Calculated properties

Q: What does r2SCAN+rVV10, from the Fermi surface give for CuHfSiAs [No. 129]?
A: The mean plasma frequency is 3.58 eV.